Task: estimate the PBE0-D3(BJ)//ωB97X-D3(BJ) result for bond scission in a free Fe(C4H6)(CO)3 molecule to form Fe(C4H6)(CO)2 and CO (ligand: butadiene) (remark: not checked against measurements; the double hybrid and the other functionals disagree; a ground state's spin is unsure).
Answer: bond dissociation energy at 0 K 1.75 eV

Q: What does r²SCAN ΔSCF give for a Hf atom (bonded to 1 H at 1.95 Å, 5 O at 2.01 to 2.50 Å and 1 N at 2.52 Å; bonded to the added H; 2.6 Å into the monoclinic HfO2(010) from the electrode's outer plane) at H on O's site (1.8 Å into the monoclinic HfO2(010) from the electrode's outer plane) in a stack of m-HfO2(010) with TiN(001) top and bottom electrodes (remark: atoms' shifts narrowly missed their lab check; one small model of the interface; the stack has a lower, rebuilt form; without the defect, a final state screened by an electron from the metal, up to 1 eV under the poorly screened one; a final state screened by an electron from the metal, up to 1 eV under the poorly screened one; the frozen core made Hf's shifts 21% too large in test molecules)?
A: The core-level Hf 4f binding-energy shift (relative to the same atom without the defect) is 0.35 eV.

Task: estimate the rev-vdW-DF2//r²SCAN+rVV10 result for the reaction F(g) → F(surface) on F-adsorbed TiN(100) (θ = 22.4 F/nm², initially adsorbate-free surface) (0.71 nm² slab cell) (remark: not checked against measurements; a rebuilt layer, which a real surface needn't reach; the slab may be too thin).
Answer: mean reaction energy (from zero up to this coverage) -4.86 eV

Q: What does r²SCAN+rVV10 give for the reaction O-H* + AlEt3 → O-AlEt2* + C2H6 (AlEt3 = triethylaluminium) at a full inhibitor layer of (dimethylamino)trimethylsilane (bound by SiMe3(NMe2) + H* → SiC3H9* + C2H7N; 0.7 per nm²) on methylated amorphous SiO2 as a model for SiOCH, with 2.8 Si–CH3 nm⁻² and 1.4 OH nm⁻² (in-plane cell area 1.45 nm²) (remark: not checked against measurements; one patch of a glass that a learned potential made; the slab may have a lower form)?
A: The transition-state energy (relative to the separated reactants) is 0.43 eV, the activation barrier (from the adsorbed state) is 1.25 eV, the shift of the transition-state energy by the inhibitor (inhibited less uninhibited surface, each at its best site) is 1.22 eV, the reaction energy (from the separated reactants to the adsorbed products) is -1.73 eV and the reaction energy (from the separated reactants to the separated products) is -1.42 eV.

Q: What does RPBE + harmonic transition-state theory on rescaled r²SCAN geometries and vibrations give for He diffusing interstitially in TiSi2 [Fddd] (with a the shortest axis and c the longest, in the fastest direction, along [001], under 1 bar of He, as if the solution stayed dilute and no compound formed) (remark: not checked against measurements)?
A: The log10 of the permeability in atoms/(m s) (100 °C) is -41.7, the log10 of the permeability in atoms/(m s) (400 °C) is -15.8 and the log10 of the permeability in atoms/(m s) (800 °C) is -3.7.

Q: What does HSE06 on r²SCAN+rVV10 geometries give for layered hexagonal (held flat) AlN with Mg on 16.7% of the cation sites and Hf on 16.7% of the cation sites (stress-free, one quasi-random Al32Mg8Hf8N48 cell) (remark: not checked against measurements)?
A: The energy relative to the wurtzite phase is 91.8 meV per formula unit.

Q: What does rev-vdW-DF2 give for the surface reaction CHCC_ads → CHC_ads + C_ads over Mo(111) (remark: this method missed its lab check)?
A: The activation barrier from the adsorbed reactant is 1.13 eV.

Q: What does ωB97M-V//ωB97X-D3(BJ) give for the gas-phase reaction SeHBr⁻ → SeBr⁻ + H (remark: not checked against measurements)?
A: The dissociation energy at 0 K is 2.37 eV.

Q: What does harmonic transition-state theory on r²SCAN+rVV10//rev-vdW-DF2 give for cyclo[CCH(O)CH2CH2CCHCH2CH2]* + O* → cyclo[CCH(O)CH2CH2CCHCH2CH]* + OH* on Rh(111) (remark: the same calculation in rev-vdW-DF2 missed its lab check on barriers; only an estimate, as no saddle converged; the slab's lower magnetic state isn't used)?
A: The log10 of the forward rate constant in s⁻¹ (200 °C, per site at unit coverages) is 1.7, the log10 of the forward rate constant in s⁻¹ (300 °C, per site at unit coverages) is 3.8, the log10 of the forward rate constant in s⁻¹ (400 °C, per site at unit coverages) is 5.2 and the log10 of the backward rate constant in s⁻¹ (300 °C, per site at unit coverages) is 1.8.

Q: What does r²SCAN give for one Cl atom replacing one O atom in a-InGaZnO4 (charge +1, as a chloride ion, with Cl bonded to Zn at 2.36 Å, Ga at 2.50 Å, In at 2.65 Å, In at 2.79 Å) (remark: a learned potential made the glass)?
A: The highest harmonic wavenumber of the defect's atoms, with the host held is 296 cm-1 and the Bader charge of that Cl is -0.68 e.

Task: estimate the r²SCAN+rVV10 result for the initially clean wurtzite ZnO(10-10) surface after adsorption of 0.7 HCl molecules per nm² (1.34 nm² slab cell).
Answer: highest occupied level of the slab (relative to vacuum) -6.04 eV and lowest unoccupied level of the slab (relative to vacuum) -4.75 eV

Q: What does r²SCAN give for ordinary oxygen site in the vicinity of the interface of amorphous HfO2 on amorphous InGaZnO4 (0.7 Å into the amorphous InGaZnO4 from interface 1, total charge +1, reaction: O-H → H on another O, sought towards the channel's middle) (remark: one path at one site in one model; not checked against measurements)?
A: The forward barrier is 0.65 eV, the reverse barrier is 0.71 eV and the reaction energy (final less initial state) is -0.05 eV.

Task: estimate the r²SCAN result for Hg on Sn's site in rutile SnO2 [P42/mnm] (charge -2) (remark: such values missed their lab check).
Answer: initial-state O 1s binding-energy shift from the perfect crystal (mean over 2 atoms 2.2 Å from the defect's centre) -1.32 eV, initial-state O 1s binding-energy shift from the perfect crystal (mean over 4 atoms 2.3 Å from the defect's centre) -1.58 eV and initial-state O 1s binding-energy shift from the perfect crystal (mean over 4 atoms 3.6 Å from the defect's centre) -0.60 eV

Task: estimate the r²SCAN+rVV10 result for Al0.67Sc0.33N:Ge with compensating cation vacancies, layered hexagonal with the layers fixed flat, cation-site fractions 18.8% Ge and 6.25% vacant (cell and ions relaxed to zero stress, single Al20Sc16Ge9N48 SQS cell).
Answer: volume per cation site 22.25 Å³ and c/a ratio 1.262

Q: What does r²SCAN give for slip by 1/2[1-10] on (111) in BP [F-43m] (in the glide set) (remark: not checked against measurements)?
A: The unstable stacking fault energy (relaxed only along the normal) is 7363 mJ/m², the fraction of the slip at the energy's maximum (relaxed only along the normal) is 0.5 and the greatest restoring stress (relaxed only along the normal) is 87.92 GPa.

Task: estimate the LDA result for polar orthorhombic HfO2 (space group Pca2_1) with 12.5% of the cations replaced by Y and 6.25% of the anions replaced by F (cell and ions relaxed to zero stress, single Hf28Y4O60F4 SQS cell) (remark: not checked against measurements).
Answer: Hill bulk modulus 229 GPa and Hill shear modulus 109 GPa

Task: estimate the r²SCAN-D4//ωB97X-D3(BJ) result for ion-pair production in the gas phase (e + Zn(SiCl3)Cl → Zn(SiCl3)⁺ + Cl⁻ + e) (remark: not checked against measurements).
Answer: thermochemical threshold energy at 0 K 8.26 eV

Q: What does r²SCAN+rVV10 give for Pca2₁ ZrO2 with 3.12% Ba on cation sites, compensated by vacancies on 1.56% of O sites ((111) epitaxial film, +2% biaxial strain, alloy modeled by one Zr31BaO63 SQS)?
A: The volume per cation site is 34.99 Å³, the mean polar displacement of the anions from their fluorite sites is 0.266 Å and the mean in-plane stress (positive if tensile) is 5.7 GPa.

Q: What does DD-r²SCAN give for an Au interstitial in diamond cubic Si [Fd-3m] (total spin moment of 0 μB in the +1 charge state and 1 μB in the 0 charge state) (remark: one charge is never the lowest (negative U); such values missed their lab check)?
A: The relaxation energy (charge +1, from the geometry of charge 0) is 0.19 eV.

Task: estimate the HSE06 result for Co on Pt's site in free-standing monolayer 1T-PtSe2 (remark: such values missed their lab check).
Answer: transition level above valence band (0/-1) 0.91 eV, transition level below conduction band (0/-1) 1.07 eV and transition level relative to the vacuum level (0/-1) -5.22 eV

Task: estimate the transition-state theory on ωB97M-V//r²SCAN+rVV10 result for the reaction O-H* + AlMe3 → O-AlMe2* + CH4 (AlMe3 = trimethylaluminium) at a full inhibitor layer of bis(dimethylamino)dimethylsilane (bound by SiMe2(NMe2)2 + H* → SiC4H12N* + C2H7N; 1.8 per nm²), less one molecule per cell, on amorphous Al2O3 with 7.2×10¹⁴ OH/cm² (1.11 nm² periodic slab, gas held at 10 Pa) (remark: not checked against measurements; one patch of a glass that a learned potential made; the slab has a lower form; with estimated vibrations).
Answer: log10 of the net rate per site in s⁻¹, ignoring competing reactions (150 °C) 2.7, log10 of the net rate per site in s⁻¹, ignoring competing reactions (250 °C) 4.2 and log10 of the net rate per site in s⁻¹, ignoring competing reactions (350 °C) 4.3

Q: What does PBEsol on r²SCAN+rVV10 geometries give for a free-standing (100) film of 6 cation layers cut from brookite (Pbca) TiO2 (indexed on a 9.2 × 5.4 × 5.1 Å cell, with 1 × (3 O replaced by 2 N) on each face per 28 Å² cell) (remark: not checked against measurements)?
A: The surface energy (mean of both faces, relative to the crystal and free NH3 and H2O at 0 K) is 3.43 J/m2, the energy change from the bare film (per 3 O replaced by 2 N, taking up NH3 and giving off H2O, negative if favorable) is 4.215 eV and the magnitude of the difference between its faces' vacuum levels is 0.00 eV.

Q: What does GGA-PBEsol give for nitrogen at the coherent Ir(111)//Ru(0001) interphase boundary (1 solute per 0.77 nm², 1:1 surface unit cell match, twist angle 0°, Ru strain 0.5% and 0.5%) (remark: the same calculation in r2SCAN missed its lab check; an idealized interface, with no sites tried inside the Ru; the conductor would break within itself first)?
A: The Rice-Wang change in the work of separation per solute atom (negative if embrittling) (solute on the Ru fracture surface) is -3.43 eV.

Task: estimate the RPBE ΔSCF on r²SCAN+rVV10 geometries result for a Si atom (bonded to H and 3 Cl) of intact adsorbed SiHCl3 on clean (110) surface of tungsten (0.88 nm⁻² coverage) (remark: its lab check passed, but had no case like this; at best metastable, as a reacted form is lower).
Answer: core-level Si 2p3/2 binding energy (from the Fermi level, calibrated to one measured line) 102.79 eV

Q: What does PBE0-D3(BJ) on r²SCAN+rVV10 geometries give for the reaction Si-O + H2O → Si-OH + H-O of one molecule with one Si-O bond in non-crystalline Zn2SiO4 (for cleavage of one 1.59 Å bond chosen for its low final-state energy, with attack on Si bound to 4 O and the leaving O bridging 1 Si and 1 Zn at 145°) (remark: a learned potential made the glass)?
A: The computed gap of the cell at Γ (before the molecule comes) is 4.85 eV.

Q: What does rev-vdW-DF2 give for the band of the Ru-O stretch of O bonded to Mo and Ru (one mode per cell) at the reacting site after the step MoO2Cl2 → MoOCl2* + O* on bare Ru(0001) (1.0 nm² cell) (remark: such values missed their lab check in r2SCAN+rVV10; the product may have lower forms)?
A: The harmonic wavenumber is 358 cm-1.

Q: What does r²SCAN+rVV10 give for a single Sb atom on free-standing monolayer 1H-MoS2 doped with O at both S sites of one column (at the site where it adsorbs)?
A: The Bader charge of Sb is 0.14 e, the Hirshfeld moment of Sb is 2.62 μB, the net spin moment is 3 μB and the shortest Sb-O distance is 2.91 Å.

Q: What does a collision-limit estimate on PBE0-D3(BJ) with Lindemann falloff give for the gas-phase reaction Al(C2H5)2(CH3) → Al(C2H5)2 + CH3 (remark: not checked against measurements)?
A: The log10 of an upper bound on the rate constant in s⁻¹ (300 °C, in 100 Pa of N2) is -12.4.

Task: estimate the HSE06 result for hydrogen interstitial near the heterointerface of an amorphous Al2O3 film on amorphous InGa3Zn2O8 (distance to interface 2 = 1.3 Å, in a-InGa3Zn2O8, CN(O) = 1 at q = +1, CN(Ga) = 1 and CN(In) = 1 at q = -1) (remark: one site in one model; not converged with the cell's size; its depth differs with its charge; this method missed its lab check).
Answer: effective correlation energy U (charge 0) -3.64 eV

Q: What does r²SCAN on r²SCAN+rVV10 geometries give for a free-standing (001) slab of polar orthorhombic (Pca21) HfO2 with 4 cation layers (polar axis: c, substitution: O → 2 F, substitutions per face per cell: 2, cell area: 26 Å², face labels: by as-cut polarization) (remark: not checked against measurements)?
A: The energy of the crystal that it was cut from relative to the bulk monoclinic (P21/c) phase is 61.7 meV per cation.

Task: estimate the PBEsol on rescaled r²SCAN geometries result for a free-standing (0001) slab, 0.22 nm thick, of Os [P63/mmc] (1 ML thick) (remark: not checked against measurements; the relaxation wasn't fully converged).
Answer: excess energy over the bulk crystal (0 K) 3.192 eV/atom and excess energy per nominal surface area (0 K) 3.96 J/m²

Q: What does scalar-relativistic LDA give for a two-atom system of uncharged Zn and Au in free space (lowest state identified, atoms colliding head-on, vs. initial relative kinetic energy) (remark: not checked against measurements)?
A: The distance of closest approach (at 1000 eV) is 0.666 Å and the distance of closest approach (at 3000 eV) is 0.492 Å.